First-principles data

wurtzite GaN [P63mc], Li on Ga's site, net spin 3 μB at charge +1 and 2 μB at charge 0; r²SCAN (remark: the same atoms are lower as another defect; the spin is unsure; one charge would lose its carrier to a band; such values missed their lab check); effective phonon energy ħΩ in charge state +1, along the +1/0 configuration coordinate: 25 meV; lattice relaxation energy in charge state 0, starting from the relaxed structure of charge state +1: 0.22 eV; dimensionless Huang–Rhys coupling constant S for the defect relaxing in charge state 0 from its charge +1 geometry: 3.6; effective phonon energy ħΩ in charge state 0, along the +1/0 configuration coordinate: 37 meV
MoS₂ monolayer, one impact of a neutral 25 eV Ar atom, incident along the normal, aimed at a point 0.1 Å from the middle of the widest gap between the top atoms, on a line that passes 1.73 Å from S at the top and 1.87 Å from S at the top, slab at 0 K; r2SCAN molecular dynamics (remark: one trajectory, not a mean); maximum Ar penetration depth (measured from the highest target atom, negative above it): 0.66 Å; projectile–Mo distance of closest approach: 2.16 Å; projectile–S distance of closest approach: 2.01 Å; largest recoil energy imparted to any one sulfur atom of the target: 1.71 eV; largest recoil energy imparted to any one molybdenum atom of the target: 1.72 eV
amorphous indium-zinc oxide (2:1 In:Zn), H atom (neighbours In at 1.87 Å (which has 5 O), In at 2.11 Å (5 O); nearest O at 2.40 and 2.50 Å) at an O vacancy holding one H (charge 0; as H on metal; the missing O was bonded to 4 In; nearest metals In at 2.0 Å, In at 2.2 Å, In at 2.2 Å, In at 2.7 Å and Zn at 3.6 Å); r²SCAN (remark: not checked against measurements; a learned potential made the glass; it may ionize in a larger cell; this form is never the stable one in HSE06); isotropic hyperfine coupling a_iso(¹H): 31.4 MHz; smallest-magnitude principal value of the ¹H hyperfine tensor: 30.5 MHz; principal ¹H hyperfine coupling constant of intermediate magnitude: 30.8 MHz; ¹H HFCC (largest-magnitude principal component): 32.8 MHz
Ru [P63/mmc], under a constant hydrostatic tension of 2 GPa, in shear on (0001) along [1-100], other stresses relaxed, stress and strain counted from the hydrostatic state; r²SCAN (remark: not checked against measurements); theoretical shear strength at the first true-stress peak: 17.4 GPa; shear strain (engineering) at peak stress: 12.2 %
low-density amorphous InGaZnO₄ (4.75 g/cm³), Ga atom (bonded to 4 O at 1.83 to 1.89 Å), defect-free, quenched sample 4; r2SCAN with semicore states (remark: such values missed their lab check; a learned potential made the glass); nuclear quadrupole coupling constant C_Q of ⁷¹Ga: 15.9 MHz
reaction Ru(dmbd)(CO)* → Ru(dmbd)* + CO* on Al-terminated RuAl(100), dmbd: 2,3-dimethylbutadiene; optB88-vdW//rev-vdW-DF2 (remark: the same calculation in rev-vdW-DF2 missed its lab check); reaction barrier measured from the adsorbed reactant: 1.88 eV
gadolinium-doped HfO₂ in the polar Pca2_1 phase, Gd on 12.5% of cation sites with compensating V_O on 3.12% of O sites, (111) film at -2% biaxial strain, one quasi-random Hf28Gd4O62 cell; LDA (remark: not checked against measurements; 4f levels left out); calculated VBM–CBM gap (counting any defect levels): 3.80 eV
antipolar o-Hf₀.₅Zr₀.₅O₂ (Pbca) with Ti substituted at 6.25% of the cation sites, clamped to the polar phase's (111) plane at -2% biaxial strain, in its own lowest orientation, one quasi-random Hf15Zr15Ti2O64 cell; LDA (remark: not checked against measurements); shortest cell edge in the pseudocubic setting: 4.919 Å; intermediate-length cell edge in the pseudocubic setting: 4.967 Å; long-axis lattice parameter of the pseudocubic cell: 5.140 Å
gaseous AlH2(NHMe); PBE0-D3(BJ); molecular dipole: 1.15 D; E_HOMO: -6.90 eV; calculated ΔE_HOMO-LUMO: 6.11 eV; ZPVE: 177.8 kJ mol⁻¹; absolute entropy at 298 K (standard state): 292 J/(mol K); harmonic frequency of the mode with the highest IR intensity: 1930 cm⁻¹
AlHI₂ on Cu(111); RPBE//rev-vdW-DF2 (remark: the same calculation in rev-vdW-DF2 missed its lab check on binding energies); adsorption Gibbs free energy ΔG_ads(T, p) at T = 200 °C and p = 10 Pa, harmonic approximation: 0.37 eV; adsorption Gibbs free energy ΔG_ads(T, p) at T = 300 °C and p = 10 Pa, harmonic approximation: 0.62 eV; adsorption Gibbs free energy ΔG_ads(T, p) at T = 400 °C and p = 10 Pa, harmonic approximation: 0.88 eV
initially bare wurtzite-structure ZnO(101̄0) in which each of 4.5 O per nm² has been replaced by 2 Cl, reaction O(surface) + 2 HCl(g) → 2 Cl(surface) + H2O(g), 1.34 nm² cell; r2SCAN+rVV10 (remark: not checked against measurements; a rebuilt layer, which a real surface needn't reach); mean energy of reaction for building up this coverage from zero: -2.38 eV; mean differential reaction energy over the coverage step from 3.0 per nm² to this coverage: -1.96 eV
otherwise H-saturated Ge(001)-2×1 with in-plane strain ε∥ = +1.5%, reaction Cl* + H* → HCl(g) (recombinative desorption; both atoms leave one Ge atom) with both atoms from the first of two neighbouring top atoms that aren't dimerised (GeH-Cl and GeH-H), 2.64 nm² cell; HSE06-D3(BJ)//r2SCAN+rVV10 (remark: not checked against measurements); reaction energy to the separated products: 1.53 eV; ΔE_r to the adsorbed product state, prior to desorption: 1.26 eV; product desorption energy: 0.27 eV
tetragonal (P42/nmc) Hf₀.₅Zr₀.₅O₂ co-doped with La on 3.12% and Sc on 3.12% of the cation sites, with compensating vacancies on 1.56% of the O sites, stress-free, one quasi-random Hf15Zr15LaScO63 cell; LDA (remark: not checked against measurements; the tetragonal cell is distorted, and is tetragonal only on average); ⟨ε_∞⟩: 5.32
In-Ga-Zn oxide (amorphous, 4:1:1 metal atomic ratio), H atom (of a hydroxyl; nearest O at 0.972 and 2.37 Å; its O has In at 2.24 Å (which has 6 O), In at 2.25 Å (6 O), In at 2.46 Å (5 O)) at an O vacancy holding two H (charge +2; as one H on metal and a hydroxyl; the missing O was bonded to 4 In; nearest metals In at 2.1 Å, In at 2.2 Å, In at 2.3 Å, In at 2.7 Å and In at 3.6 Å); r²SCAN (remark: such values missed their lab check, which had only other elements; a learned potential made the glass; includes a lasting rearrangement of the glass); C_Q(²H): 0.283 MHz; electric field gradient asymmetry parameter: 0.02
SiO₂(101) (α-cristobalite, NH₂ coverage 4.9 nm⁻²), reaction N-H* + MoCl5 → N-MoCl4* + HCl, 1.63 nm² cell; rev-vdW-DF2//r2SCAN+rVV10 (remark: not checked against measurements; the adsorbed by-product has given its proton to another atom; the slab has a lower form; the surface is metastable, as it has a lower form); reaction energy to the adsorbed products, relative to the separated reactants: -1.11 eV; by-product desorption energy: 0.76 eV
unsupported 7-cation-layer ZrO₂ (110) slab cleaved from the cubic Fm-3m phase, bare, held to its symmetry; LDA on r2SCAN+rVV10 geometries (remark: not checked against measurements); energy of the uncleaved crystal above the bulk monoclinic phase (space group P21/c): 94.9 meV per cation